Simulation summary

With r2SCAN+rVV10, we obtain for the reaction Si-O + HBr → Si-Br + H-O of one molecule with one Si-O bond in SiOCN (amorphous, 11 at% H, model formula Si$_{40}$O$_{40}$N$_{18}$C$_{10}$H$_{14}$) (at one 1.61 Å bond picked as typical, with the attacked Si bonded to 2 O, 1 N and 1 C, and the leaving O to 2 Si at an angle of 152° to the bond, in the product) (remark: the glass is a bond-switching model; the attacked bond doesn't fully break) a distance of the departing oxygen atom from the attacked silicon atom of 1.74 angstrom, a distance from the molecule-derived Br to the attacked Si site of 2.61 angstrom, a distance of the transferred hydrogen atom from the molecule's bromine atom of 4.01 angstrom and a d(O_leaving–H_transferred) of 1.02 angstrom. Calculations on Er on Ge's site in alpha-quartz GeO2 (P3121) with r²SCAN (remark: this charge state isn't settled) yield a nearest-neighbor Er-O distance (charge state -1) of 2.09 angstrom and a distance of the Er atom from the lattice site, charge -1 of 0.24 angstrom.